[transition-state theory on RPBE//r2SCAN+rVV10] α-cristobalite SiO2(101) with 4.9 single silanols per nm², reaction O-B(OEt)2* + H2O → O-B(OH)(OEt)* + EtOH (co-reactant's ligand exchange; following O-H* + B(OEt)3 → O-B(OEt)2* + EtOH; the grafted B is bonded to one O of the surface), 1.63 nm² cell (remark: r2SCAN+rVV10 missed its lab check on barriers): lg(r/s⁻¹) per vacant site for reaction from the gas phase at 100 °C and 1 Torr = -5.9, lg(r/s⁻¹) per vacant site for reaction from the gas phase at 200 °C and 1 Torr = -4.5, lg(r/s⁻¹) per vacant site for reaction from the gas phase at 300 °C and 1 Torr = -3.6, lg(r/s⁻¹) per vacant site for reaction from the gas phase at 400 °C and 1 Torr = -3.0, base-10 log of the elementary-step rate constant, in s⁻¹, from the adsorbed initial state at 100 °C = 0.9, base-10 log of the elementary-step rate constant, in s⁻¹, from the adsorbed initial state at 200 °C = 3.2
[transition-state theory on r2SCAN+rVV10] otherwise H-covered Ge(001) with a (2×1) reconstruction, reaction GeH3SiH3(g) → GeH2SiH3* + H* (dissociative adsorption) at the two atoms of one dimer (bare Ge and bare Ge), lateral cell area of 2.56 nm² (remark: this method missed its lab check on barriers): log rate (base 10, s⁻¹ per free site) with the gas at 1 Torr as the initial state, at 300 °C = 1.1, log rate (base 10, s⁻¹ per free site) with the gas at 1 Torr as the initial state, at 400 °C = 1.2, log rate (base 10, s⁻¹ per free site) with the gas at 1 Torr as the initial state, at 500 °C = 1.3, log10[k(300 °C)/s⁻¹], starting from the adsorbed state = 8.1, log10[k(400 °C)/s⁻¹], starting from the adsorbed state = 8.7, log10[k(500 °C)/s⁻¹], starting from the adsorbed state = 9.2